Formula & System & Method & Remark & Log10 of the uptake rate on W(110) over that on Si3N4 (150 °C) & Log10 of the uptake rate on W(110) over that on Si3N4 (250 °C) & Log10 of the uptake rate on W(110) over that on Si3N4 (350 °C) \\
\hline
bare W(110) versus amorphous Si3N4 with 4.3 NH2 and 4.3 NH per nm² & initial uptake of methoxo(methyl)bis(methylcyclopentadienyl)hafnium with no inhibitor, precursor at 10 Pa & transition-state theory on optB88-vdW//r²SCAN+rVV10 (no better than guessing on published processes) & r2SCAN+rVV10 missed its lab check on sticking probabilities; first steps on ideal surfaces, not a film's selectivity; one patch of a glass that a learned potential made; the slab has a lower form; this approach missed its lab check on selectivity; uptake on W(110) may be too high & 6.7 & 7.1 & 7.4 \\